Calculated properties

Ti$_{2}$SiC MAX phase, Na$_{\mathrm{i}}$; DFT-r2SCAN (remark: with one Si atom pushed out of its site, with the framework broken); binding energy of an extra sodium atom to the host lattice -3.47 eV